First-principles data

## orthorhombic CuSbS2 in #62, at 3 GPa
evGW@r2SCAN results
optical absorption threshold at 10 per micron: 2.052 eV
reflectance R at λ = 589 nm: 42.19 %
refractive index at 589 nm: 4.633
k at 589 nm: 0.572
refractive index at 193 nm: 1.973
k at 193 nm: 2.154

## orthorhombic Al5Co6W in #65, FM ordering
r2SCAN results
magnetization M: 0.3 μ_B/atom

## cubic MnUBa2S6 in #225
HISS results
max. atomic spin moment ms: 4.146 μ_B

## In4GaP3As2 in Imm2
r2SCAN results
lattice parameter along the a axis: 4.160 angstrom
b lattice parameter: 20.89 angstrom
c-axis length: 5.880 angstrom
D_calc: 5.014 g cm⁻³
mean NN distance: 2.503 angstrom